Calculated properties

Q: What does DFT-r2SCAN give for Ni₂Rh₂Pd [Immm, No. 71]?
A: The density of states within about 0.4 eV of the Fermi level is 1.253 states/eV per atom, the spin polarisation near the Fermi level is -27.99 %, the largest spin moment on one atom is 0.964 μB and the energy of mixing from Rh4Pd and Ni4Pd in the Immm structure is 8.323 meV/atom.

Task: estimate the DFT-r2SCAN result for a neutral missing Li atom (V(Li)) (site 2 of 5) in Li₈TeSe₃O₁₆ [P2, No. 3] (28-atom cell).
Answer: theoretical gap between filled and empty levels 0.320 eV

Q: What does r2SCAN+SOC give for a (100)-oriented surface of Ta₈Pt [I4/mmm, No. 139] (9.6 Å film)?
A: The work function is 3.90 eV.

Q: What does DFT (LDA) give for enargite-type Cu₃SbS₄?
A: The density of states within about 0.4 eV of the Fermi level is 0.269 states/eV per atom.

Q: What does DFT-r2SCAN give for a Fe substitutional on Sn (Fe(Sn)) in Ca₆SnO₈ [Fm3̄m, No. 225] (1 in 4)?
A: The lattice constant a is 9.507 Å, the mean distance from the doped site to its 6 nearest neighbours is 1.962 Å and the change in volume per atom is -1.299 %.

Q: What does MS-B86bl give for the (100) surface of Ni3CuAl2 [Cmmm] (6.9 Å film) (remark: doubtful: it includes the strain energy of another functional's geometry)?
A: The surface energy is 2.24 J/m2.

Task: estimate the r2SCAN+SOC result for a Cd substitutional on In (Cd(In)) in Zr₅In [P6̄2m, No. 189] (1 in 6).
Answer: substitution energy 0.77 eV

Q: What does DFT-r2SCAN give for Sc₄AuSeS₂ [P2/m, No. 10]?
A: The density of states within about 0.4 eV of the Fermi level is 0.556 states/eV per atom.

Task: estimate the PET-OMAD-S (machine-learned potential) result for a (112̄0)-oriented surface of Ta₂VC₂ [R3̄m, No. 166] (6.1 Å film).
Answer: surface energy 3.52 J/m2

Task: estimate the r2SCAN+D3(BJ)-ATM result for a neutral I vacancy (site 1 of 2) in NbOBrI2 [C2] (30-atom cell) (remark: doubtful: differences from other cells or methods may come from unequal k-meshes, smearings or other settings).
Answer: largest spin moment on one atom 0.213 μB

Q: What does DFT-HSE06 give for SnGe₂Si₉ [Cm, No. 8]?
A: The theoretical widest gap near the Fermi level is 0.843 eV and the theoretical gap between filled and empty levels is 0.843 eV.

Task: estimate the r2SCAN+rVV10 result for a (001)-oriented surface of orthorhombic calcium zirconate (5.6 Å film).
Answer: surface energy 1.47 J/m2